We ran PBEsol on ScInGaN₃ in P3m1, No. 156 (pressurized to 12 GPa) and found that its calculated band gap is 1.63 eV.
When BaAg₂PtAu in I4mm, No. 107 is calculated with rMS-RPBEl, the volume is 23.3 Å³ per atom.
When Ba₂Mn₂FeCoP₄ in C222, No. 21 (pressurized to 9 GPa) is calculated with PBEsol, the density of states within about 0.2 eV of the Fermi level is 0.626 states/eV per atom.
When Nb₄Mn in I4/m, No. 87 (+3% equibiaxial strain in (001), other strain components zero) is calculated with PBEsol (remark: without LO-TO splitting), the highest zone-center phonon frequency is 229 cm⁻¹.
When Au4InSn3 in Pmm2 is calculated with HSE06, the density of states within about 0.2 eV of the Fermi level is 0.249 states/eV per atom.
We ran PBEsol on Cs₂NaGaH₆ in Fm3̄m, No. 225 and found that its static dielectric constant is 10.8.
We ran LDA on Pb₃S₂Se in Cmcm, No. 63 and found that its calculated band gap is 0.28 eV.
When Cd3Zn4Se7 in R3m (-1% biaxial strain in the (0001) plane) is calculated with HSE06, the lowest optical phonon at the zone centre (negative if imaginary) is 22.30 cm⁻¹.
We ran HISS on chalcopyrite CdSnAs₂ (+3% [110] uniaxial strain) and found that its calculated smallest direct gap is 0.523 eV. Measurements on unstrained CdSnAs2 (chalcopyrite, I-42d) find a band gap of 0.26 eV.
We ran PBEsol on InBiOTe in Cmme, No. 67 (pressurized to 1.5 GPa) and found that its lowest optical phonon at the zone centre (negative if imaginary) is -69.96 cm⁻¹.
When Cs₂Te₅ in C2/m, No. 12 is calculated with MS2, the calculated band gap is 0.81 eV.
We ran r2SCAN on Ga₃AlSb₃As in Pm, No. 6 and found that its volume is 27.4 Å³ per atom.